Simulation summary

Task: estimate the DFT-r2SCAN result for VMnGa8 (space group Pm-3m).
Answer: net magnetic moment μ 0.00 μB/atom

Q: What does r2SCAN+rVV10 give for monoclinic AgCsS<sub>3</sub> (space group C2/c)?
A: The net magnetic moment μ is 0.00 μB/atom.

Task: estimate the DFT-r2SCAN result for tetragonal Pd<sub>6</sub>MgU (space group P4/mmm).
Answer: net magnetic moment μ 0.00 μB/atom

Q: What does DFT (LDA) give for orthorhombic SnTi<sub>3</sub>O (space group Cmcm)?
A: The net magnetic moment μ is 0.00 μB/atom.